Computed values

## ZnGeN2 [R3m], same cell size and shape as ZnSiN2
DFT-PBE results
mean nearest-neighbour distance: 1.840 Å
average first-shell bond length around the Ge site: 1.756 Å

## SnGeSSe, ultrathin sheet, strained +4% along both in-plane axes
DFT (LDA) results
mean nearest-neighbour distance: 2.513 Å
thickness t measured between outermost atomic centres: 2.582 Å
shortest Sn nearest-neighbour distance: 2.528 Å
longest Sn bond length in the first coordination shell: 2.803 Å

## Zn4MgCaAs4 [P2/m], shear strain of +2.25% between the [100] and [010] directions
DFT-PBEsol results
mean nearest-neighbour distance: 2.559 Å
shortest As nearest-neighbour distance: 2.472 Å
longest As bond length in the first coordination shell: 2.966 Å

## ordered GaTe0.5Se0.5, ultrathin sheet, uniaxial Δa/a_0 = -1%, with a the shortest lattice vector
DFT-PBE results
mean nearest-neighbour distance: 2.533 Å
thickness t measured between outermost atomic centres: 4.925 Å
shortest Se nearest-neighbour distance: 2.540 Å
longest Se bond length in the first coordination shell: 2.551 Å
in-plane lateral strain: 0.204 %

## ScAuSn [F-43m], on the lattice of LuAuSn
DFT-r2SCAN results
mean nearest-neighbour distance: 2.862 Å
mean distance between the scandium site and the 4 closest atoms: 2.862 Å

## anti-CdI2-type Ta2C, +2.4% (0001) biaxial strain, out-of-plane dimension fixed
DFT-PBEsol results
mean nearest-neighbour distance: 2.208 Å
shortest C nearest-neighbour distance: 2.208 Å
longest C bond length in the first coordination shell: 2.208 Å

## SnHfO4 [Pmma], -4.5% (100) biaxial strain, out-of-plane dimension fixed
DFT-r2SCAN results
mean nearest-neighbour distance: 1.913 Å
shortest Sn nearest-neighbour distance: 1.861 Å
longest Sn bond length in the first coordination shell: 2.035 Å

## MoS2, ultrathin sheet, strained +1.2% along both in-plane axes
DFT-PBE results
mean nearest-neighbour distance: 2.422 Å
thickness t measured between outermost atomic centres: 3.102 Å
shortest Mo nearest-neighbour distance: 2.422 Å
longest Mo bond length in the first coordination shell: 2.422 Å